When monoclinic Rb₂Mg₃Cl₈ (C2/m, No. 12) is calculated with r2SCAN+rVV10, the rubidium electric field gradient (Vzz) is -5.64 ×10²¹ V/m², the quadrupole asymmetry parameter for rubidium is 0.26, the magnitude of the Rb quadrupole coupling constant is 18.2 MHz and the highest pure quadrupole resonance frequency of rubidium is 9.20 MHz.

When trigonal CsAgHfCl₆ (P3̄1c, No. 163) is calculated with r2SCAN+rVV10, the hafnium electric field gradient (Vzz) is -1.97 ×10²¹ V/m², the quadrupole asymmetry parameter for hafnium is 0.00, the magnitude of the Hf quadrupole coupling constant is 161 MHz, the highest pure quadrupole resonance frequency of hafnium is 34.4 MHz, the chlorine electric field gradient (Vzz) is 5.73 ×10²¹ V/m² and the quadrupole asymmetry parameter for chlorine is 0.68.

We ran r2SCAN+U on triclinic Li₂MnV(PO₄)₂(OH)₂ (P1̄, No. 2) and found that its hydrogen electric field gradient (Vzz) is 3.47 ×10²¹ V/m², its quadrupole asymmetry parameter for hydrogen is 0.08, its magnitude of the H quadrupole coupling constant is 0.240 MHz, its highest pure quadrupole resonance frequency of hydrogen is 0.185 MHz, its phosphorus electric field gradient (Vzz) is 1.20 ×10²¹ V/m² and its quadrupole asymmetry parameter for phosphorus is 0.76.

We ran DFT (r2SCAN) on triclinic Y₃CoZn (P1̄, No. 2) and found that its cobalt electric field gradient (Vzz) is -2.05 ×10²¹ V/m², its quadrupole asymmetry parameter for cobalt is 0.64, its magnitude of the Co quadrupole coupling constant is 20.8 MHz, its highest pure quadrupole resonance frequency of cobalt is 4.26 MHz, its zinc electric field gradient (Vzz) is 2.71 ×10²¹ V/m² and its quadrupole asymmetry parameter for zinc is 0.63.

When orthorhombic La₃Cu₂Zn₉ (Immm, No. 71) is calculated with DFT (r2SCAN), the copper electric field gradient (Vzz) is 2.30 ×10²¹ V/m², the quadrupole asymmetry parameter for copper is 0.75, the magnitude of the Cu quadrupole coupling constant is 12.2 MHz and the highest pure quadrupole resonance frequency of copper is 6.67 MHz.

We ran r2SCAN+U on triclinic Zn₂FeWO₆ (P1, No. 1) and found that its iron electric field gradient (Vzz) is 17.0 ×10²¹ V/m², its quadrupole asymmetry parameter for iron is 0.07, its tungsten electric field gradient (Vzz) is 8.16 ×10²¹ V/m² and its quadrupole asymmetry parameter for tungsten is 0.47.

We ran DFT (r2SCAN) on cubic Cs₂NaAmF₆ (Fm3̄m, No. 225) and found that its cesium electric field gradient (Vzz) is -0.30 ×10²¹ V/m², its quadrupole asymmetry parameter for cesium is 0.00, its magnitude of the Cs quadrupole coupling constant is 0.025 MHz, its highest pure quadrupole resonance frequency of cesium is 0.005 MHz, its sodium electric field gradient (Vzz) is -0.071 ×10²¹ V/m² and its quadrupole asymmetry parameter for sodium is 0.00.

When Li2Mn3PuS6 (C2/m) is calculated with DFT (r2SCAN), the lithium electric field gradient (Vzz) is -0.012 ×10²¹ V/m², the quadrupole asymmetry parameter for lithium is 0.93, the magnitude of the Li quadrupole coupling constant is 0.011 MHz and the highest pure quadrupole resonance frequency of lithium is 0.006 MHz.

When Ca2Pd4ZnGe3 (P-4m2) is calculated with DFT (r2SCAN), the calcium electric field gradient (Vzz) is 0.54 ×10²¹ V/m², the quadrupole asymmetry parameter for calcium is 0.14, the magnitude of the Ca quadrupole coupling constant is 0.531 MHz, the highest pure quadrupole resonance frequency of calcium is 0.113 MHz, the zinc electric field gradient (Vzz) is 1.86 ×10²¹ V/m² and the quadrupole asymmetry parameter for zinc is 0.00.

We ran DFT (r2SCAN) on monoclinic KCaSiO₃(OH) (P2₁, No. 4) and found that its potassium electric field gradient (Vzz) is 2.95 ×10²¹ V/m², its quadrupole asymmetry parameter for potassium is 0.39, its magnitude of the K quadrupole coupling constant is 4.30 MHz, its highest pure quadrupole resonance frequency of potassium is 2.20 MHz, its calcium electric field gradient (Vzz) is 3.34 ×10²¹ V/m² and its quadrupole asymmetry parameter for calcium is 0.61.

When Tl5NbS4Cl2 (Amm2) is calculated with r2SCAN+rVV10, the niobium electric field gradient (Vzz) is 0.79 ×10²¹ V/m², the quadrupole asymmetry parameter for niobium is 0.19, the magnitude of the Nb quadrupole coupling constant is 6.13 MHz, the highest pure quadrupole resonance frequency of niobium is 1.02 MHz, the chlorine electric field gradient (Vzz) is -2.81 ×10²¹ V/m² and the quadrupole asymmetry parameter for chlorine is 0.38.

When orthorhombic AcV₃O₉ (C222₁, No. 20) is calculated with DFT (r2SCAN), the actinium electric field gradient (Vzz) is 18.2 ×10²¹ V/m² and the quadrupole asymmetry parameter for actinium is 0.22.

When cubic Fe₂Pd₆B (Fm3̄m, No. 225) is calculated with DFT (r2SCAN), the boron electric field gradient (Vzz) is 0.01 ×10²¹ V/m².

When RbSrSnSe3 (Cmcm) is calculated with r2SCAN+rVV10, the rubidium electric field gradient (Vzz) is -2.20 ×10²¹ V/m², the quadrupole asymmetry parameter for rubidium is 0.39, the magnitude of the Rb quadrupole coupling constant is 7.09 MHz, the highest pure quadrupole resonance frequency of rubidium is 3.63 MHz, the strontium electric field gradient (Vzz) is 2.55 ×10²¹ V/m² and the quadrupole asymmetry parameter for strontium is 0.48.

When monoclinic KCON₅ (P2₁/c, No. 14) is calculated with DFT (r2SCAN), the oxygen electric field gradient (Vzz) is 25.4 ×10²¹ V/m², the quadrupole asymmetry parameter for oxygen is 0.37, the magnitude of the O quadrupole coupling constant is 15.7 MHz and the highest pure quadrupole resonance frequency of oxygen is 4.60 MHz.

We ran DFT (r2SCAN) on K7Au5O2 (Immm) and found that its oxygen electric field gradient (Vzz) is 10.9 ×10²¹ V/m², its quadrupole asymmetry parameter for oxygen is 0.03, its magnitude of the O quadrupole coupling constant is 6.74 MHz and its highest pure quadrupole resonance frequency of oxygen is 2.02 MHz.

We ran DFT (r2SCAN) on Sc3Co4Ga2 (C2/m) and found that its gallium electric field gradient (Vzz) is 10.6 ×10²¹ V/m², its quadrupole asymmetry parameter for gallium is 0.24, its magnitude of the Ga quadrupole coupling constant is 44.0 MHz and its highest pure quadrupole resonance frequency of gallium is 22.2 MHz.

When Na2LiAlF6 (P21/c) is calculated with DFT (r2SCAN), the sodium electric field gradient (Vzz) is -0.55 ×10²¹ V/m², the quadrupole asymmetry parameter for sodium is 0.41, the magnitude of the Na quadrupole coupling constant is 1.38 MHz, the highest pure quadrupole resonance frequency of sodium is 0.710 MHz, the lithium electric field gradient (Vzz) is -0.017 ×10²¹ V/m² and the quadrupole asymmetry parameter for lithium is 0.96.

We ran DFT (r2SCAN) on tetragonal Mn₃Ni₁₂Si (P4/mmm, No. 123) and found that its silicon electric field gradient (Vzz) is -0.15 ×10²¹ V/m² and its quadrupole asymmetry parameter for silicon is 0.00.

When orthorhombic SrAu₅Sb₂ (Immm, No. 71) is calculated with DFT (r2SCAN), the strontium electric field gradient (Vzz) is 4.67 ×10²¹ V/m², the quadrupole asymmetry parameter for strontium is 0.35, the magnitude of the Sr quadrupole coupling constant is 34.4 MHz, the highest pure quadrupole resonance frequency of strontium is 5.68 MHz, the antimony electric field gradient (Vzz) is 1.12 ×10²¹ V/m² and the quadrupole asymmetry parameter for antimony is 0.57.

When tetragonal FePdPt₂ (P4/mmm, No. 123) is calculated with DFT (r2SCAN), the iron electric field gradient (Vzz) is 0.99 ×10²¹ V/m², the quadrupole asymmetry parameter for iron is 0.00, the palladium electric field gradient (Vzz) is -1.26 ×10²¹ V/m², the quadrupole asymmetry parameter for palladium is 0.00, the magnitude of the Pd quadrupole coupling constant is 20.1 MHz and the highest pure quadrupole resonance frequency of palladium is 6.03 MHz.

When Ni8CuB2 (C2/m) is calculated with DFT (r2SCAN), the copper electric field gradient (Vzz) is 0.48 ×10²¹ V/m², the quadrupole asymmetry parameter for copper is 0.73, the magnitude of the Cu quadrupole coupling constant is 2.55 MHz, the highest pure quadrupole resonance frequency of copper is 1.38 MHz, the boron electric field gradient (Vzz) is 0.32 ×10²¹ V/m² and the quadrupole asymmetry parameter for boron is 0.61.

We ran r2SCAN+rVV10 on orthorhombic K₄BrCl₃ (Cmmm, No. 65) and found that its bromine electric field gradient (Vzz) is -0.63 ×10²¹ V/m², its quadrupole asymmetry parameter for bromine is 0.96, its magnitude of the Br quadrupole coupling constant is 4.72 MHz and its highest pure quadrupole resonance frequency of bromine is 2.70 MHz.

When KPtGe2 (Cmcm) is calculated with DFT (r2SCAN), the potassium electric field gradient (Vzz) is -1.86 ×10²¹ V/m², the quadrupole asymmetry parameter for potassium is 0.74, the magnitude of the K quadrupole coupling constant is 2.72 MHz, the highest pure quadrupole resonance frequency of potassium is 1.48 MHz, the germanium electric field gradient (Vzz) is -2.99 ×10²¹ V/m² and the quadrupole asymmetry parameter for germanium is 0.88.

When hexagonal Sr₃PdAl₃Si₂ (P6̄2m, No. 189) is calculated with DFT (r2SCAN), the silicon electric field gradient (Vzz) is -6.69 ×10²¹ V/m² and the quadrupole asymmetry parameter for silicon is 0.00.

When rhombohedral Ta₃Nb₃Rh₂ (R32, No. 155) is calculated with DFT (r2SCAN), the tantalum electric field gradient (Vzz) is 20.1 ×10²¹ V/m², the quadrupole asymmetry parameter for tantalum is 0.00, the magnitude of the Ta quadrupole coupling constant is 1537 MHz, the highest pure quadrupole resonance frequency of tantalum is 329 MHz, the niobium electric field gradient (Vzz) is 9.02 ×10²¹ V/m² and the quadrupole asymmetry parameter for niobium is 0.00.

When tetragonal Hg₂TeSe (I4̄2d, No. 122) is calculated with r2SCAN+rVV10, the tellurium electric field gradient (Vzz) is -2.64 ×10²¹ V/m², the quadrupole asymmetry parameter for tellurium is 0.00, the selenium electric field gradient (Vzz) is 1.87 ×10²¹ V/m² and the quadrupole asymmetry parameter for selenium is 0.00.

We ran DFT (r2SCAN) on hexagonal YCuIn (P6₃/mmc, No. 194) and found that its indium electric field gradient (Vzz) is 20.2 ×10²¹ V/m², its quadrupole asymmetry parameter for indium is 0.00, its magnitude of the In quadrupole coupling constant is 378 MHz and its highest pure quadrupole resonance frequency of indium is 63.0 MHz.

We ran DFT (r2SCAN) on monoclinic CsAuF₃ (C2/m, No. 12) and found that its cesium electric field gradient (Vzz) is 3.12 ×10²¹ V/m², its quadrupole asymmetry parameter for cesium is 0.30, its magnitude of the Cs quadrupole coupling constant is 0.259 MHz and its highest pure quadrupole resonance frequency of cesium is 0.055 MHz.

We ran DFT (r2SCAN) on tetragonal Cu₃SiO₄ (I4̄2m, No. 121) and found that its silicon electric field gradient (Vzz) is 0.24 ×10²¹ V/m², its quadrupole asymmetry parameter for silicon is 0.00, its oxygen electric field gradient (Vzz) is 3.28 ×10²¹ V/m², its quadrupole asymmetry parameter for oxygen is 0.57, its magnitude of the O quadrupole coupling constant is 2.03 MHz and its highest pure quadrupole resonance frequency of oxygen is 0.576 MHz.

We ran r2SCAN+U on tetragonal BaSr₂Fe₂O₆ (I4/mmm, No. 139) and found that its barium electric field gradient (Vzz) is -22.8 ×10²¹ V/m², its quadrupole asymmetry parameter for barium is 0.00, its magnitude of the Ba quadrupole coupling constant is 130 MHz, its highest pure quadrupole resonance frequency of barium is 65.0 MHz, its strontium electric field gradient (Vzz) is -6.14 ×10²¹ V/m² and its quadrupole asymmetry parameter for strontium is 0.00.

When monoclinic Na₂Sr₃NpO₆ (C2/m, No. 12) is calculated with r2SCAN+U, the sodium electric field gradient (Vzz) is 0.56 ×10²¹ V/m², the quadrupole asymmetry parameter for sodium is 0.27, the magnitude of the Na quadrupole coupling constant is 1.41 MHz and the highest pure quadrupole resonance frequency of sodium is 0.711 MHz.